{"compound": "cubic indium(III) oxide", "system": "Mg(In), charge state -1, S6 symmetry", "method": "RPBE at r2SCAN's lattice", "interatomic distance d_Mg–O from the defect Mg, averaged over 6 adjacent O atoms [Å]": 2.129}